[r2SCAN] Si solute at the Cu Σ5(310)[001] STGB (fcc), 1.24 solute atoms per nm² (remark: this method missed its lab check): segregation energy from its most stable site in bulk Cu (negative if bound) (most stable site) = -0.35 eV